Al<sub>2</sub>FeMnYC [Pmmm] | hybrid DFT (HSE06) (remark: doubtful: the cell and its end members may not have kept one structure) | YMn<sub>2</sub>Al<sub>2</sub>C–YFe<sub>2</sub>Al<sub>2</sub>C mixing energy (P4/mmm endmembers as reference) -109.3 meV atom⁻¹